A neutral B interstitial in V2Ru in I4/mmm (27-atom cell, Ru-rich) was studied in r²SCAN, where its energy of formation equals 1.80 eV.
Within r2SCAN+D3(BJ), As₂Mo₉Nb₃S₆Se₁₆ in Cm (distant pair) is found to have a closest separation of the As atom pair of 6.582 angstrom.
ScTaAu8 in P4/m was studied in HSE, where its polycrystalline transverse sound velocity equals 1.670 km/s and its θ_D from the mean sound velocity equals 216.0 K.
Within HISS, the (100) surface of VOF in P41212 (9.2 Å film) (remark: doubtful: it includes the strain energy of another functional's geometry) is found to have a γ_surf of 1.17 J/m^2.
Within GGA-PBEsol, LaNbO₈Zr₂ in I4̄ is found to have a calculated widest gap in the density of states around E_F of 3.467 eV and a calculated HOMO-LUMO gap of 3.467 eV.
Ba₃In₇Mg₂ in R3̄m was studied in PET-OMat-S (machine-learned potential), where its lowest zone-center optical phonon frequency (negative if imaginary) equals 47.12 cm^-1.
Within PET-OMat-S (machine-learned potential), ordered Ga₀.₆Al₀.₄P₀.₄Sb₀.₆ in Cm is found to have a modulus of rigidity (Hill average) of 34.28 GPa, a Hill Young's modulus E_H of 85.43 GPa, a Poisson's ratio (Hill) of 0.246, a calculated Vickers hardness (empirical relation) of 5.176 GPa, a speed of sound (longitudinal, polycrystalline) of 4.797 km/s and a polycrystalline transverse sound velocity of 2.783 km/s.
Within r2SCAN+D3(BJ), a neutral Se-on-Te antisite in Ta4CuTe4Se4 in F-43m (52-atom cell, from the pure elements) is found to have an energy of formation of -0.46 eV.
Within SG4, niobium incorporated on the tungsten sublattice (Nb(W)) (site 1 of 3) in MoTa₃W₃ in Cm (substitution level 1/12) (remark: doubtful: it includes the strain energy of another functional's geometry) is found to have a substitutional energy of 0.01 eV.
Within PET-OMat-S (machine-learned potential), neutral antisite boron on the cobalt sublattice (B(Co)) in B₄Co₄MgSc in P4/mmm (40-site supercell, all Δμ = 0 relative to the elemental phases) is found to have an energy of formation of 1.62 eV.
Phosphorus incorporated on the boron sublattice (P(B)) in hexagonal B₂Ti (substitution level 1/16) was studied in MS-B86bl, where its substitutional energy equals 2.71 eV.
half-Heusler ErNiSb in F4̄3m was studied in mBEEF, where its magnetic moment per atom equals 0.98 μ_B/atom.
Within GGA-PBEsol, Ta2NbO6 in P42/mnm is found to have a lowest zone-center optical phonon frequency (negative if imaginary) of 40.01 cm^-1.
Within SevenNet-l3i5 (machine-learned potential), the KO₃Ru (101̄1) surface in R3̄m (13.4 Å thick film) is found to have a γ_surf of 0.23 J/m^2.
Within LDA, a neutral copper monovacancy (V(Cu)) in CuIr₃ in C2/m (36-atom supercell) is found to have a D(E) averaged from about 0.4 eV below to about 0.4 eV above E_F of 0.962 states/eV per atom.
Within HSE, a neutral lanthanum monovacancy (V(La)) (15-fold site) in La₄Mg₃ in P2/m (28-atom supercell) is found to have a D(E) averaged from about 0.4 eV below to about 0.4 eV above E_F of 1.080 states/eV per atom.
Within HSE12s, CaRb₂Se₄Sn₂ in C2/m is found to have a calculated minimum direct band gap of 1.214 eV.
Within r²SCAN, a neutral Mo vacancy (next to 2 Ta and 6 W) in TaW5Mo6 in Immm (24-atom cell, from the pure elements) is found to have an energy of formation of 3.64 eV.
Ge₂SbSe₂Te in Pm was studied in r2SCAN+rVV10, where its V/N equals 27.4 Å³/atom.
the Cu₂GeMgSe₄ (100) surface in I4̄2m (5.7 Å thick film) was studied in HISS (remark: doubtful: it includes the strain energy of another functional's geometry), where its γ_surf equals 0.41 J/m^2.
Cobalt incorporated on the nickel sublattice (Co(Ni)) in BLaNiRh₂ in P2/m (substitution level 1/6) was studied in r²SCAN, where its D(E) averaged from about 0.4 eV below to about 0.4 eV above E_F equals 0.232 states/eV per atom.
Within GGA-PBEsol, Ti2Co3Al in Cmmm is found to have a V/N of 12.3 Å³/atom.
Within SevenNet-0 (machine-learned potential), Mo6SbAs in Pm-3 is found to have a bulk modulus B of 213 GPa.
Within GAM, Zn substituting for In in MgZr2In in P4/mmm (1 in 8) (remark: doubtful: it includes the strain energy of another functional's geometry) is found to have a substitutional energy of 0.49 eV.
the CuMoO₄-III (100) surface (4.6 Å thick film) was studied in PET-OMat-S (machine-learned potential) (remark: not the ground state), where its γ_surf equals 1.83 J/m^2.
Within rVV10, a two-dimensional structure of I₃Np in Cmcm (layer count 1) is found to have an ionization potential (IP) of 5.08 eV.
Within HSE, the GeRhY (110) surface in Pnma (7.2 Å thick film) is found to have a work function φ of 3.68 eV.
A neutral yttrium monovacancy (V(Y)) (14-fold site) in In₂RhY₆ in P6̄2m (27-atom supercell) was studied in r2SCAN+SOC, where its D(E) averaged from about 0.4 eV below to about 0.4 eV above E_F equals 1.079 states/eV per atom.
Within r²SCAN, a neutral hydrogen monovacancy (V(H)) (4-fold site) in CoH₃Lu in Cmcm (30-atom supercell) is found to have a D(E) averaged from about 0.4 eV below to about 0.4 eV above E_F of 0.199 states/eV per atom.
Al₂CuNi in R3m was studied in HSE, where its D(E) averaged from about 0.2 eV below to about 0.2 eV above E_F equals 0.287 states/eV per atom and its ⟨v_F⟩ equals 7.412 10⁵ m/s.
The (10-10) surface of YZrP2 in R-3m (8.8 Å film) was studied in r²SCAN, where its mean NN distance equals 2.584 angstrom, its height difference between the highest and lowest nuclei in the film equals 8.023 angstrom and its shortest interatomic contact equals 2.470 angstrom.
Within SevenNet-0 (machine-learned potential), a neutral Se vacancy (next to 3 Mg and 3 Pb) in MgPbSe2 in P-1 (32-atom cell, from the pure elements) is found to have an energy of formation of 1.51 eV.